Calculated properties

formula & symmetry & case & functional & effective mass of electrons [m₀] \\
\hline
Pb7STe6 & C2/m, no. 12 & +1% (001) biaxial strain, out-of-plane dimension fixed & r2SCAN & 0.21 \\